First-principles data

| formula | space group | method | m$_e$* [m_0] |
|---|---|---|---|
| BaLaAuS$_3$ | Cmcm | r²SCAN+rVV10 | 1.10 |